Computed values

When the RuAl(110) surface carrying 16.0 adsorbed chlorine atoms per nm², with no adsorbates beforehand (1.00 nm² cell) is calculated with r2SCAN+rVV10 (remark: a rebuilt layer, which a real surface needn't reach; from a provisional projection; r2SCAN+rVV10's magnetism here may be an artefact), the mean ICOHP of the intact Ru–Al back bonds before modification, for surface Ru bonded to 1 Cl of the added atoms is -1.89 eV and the mean ICOHP of the intact Ru–Al back bonds after modification, for surface Ru bonded to 1 added Cl is -1.74 eV.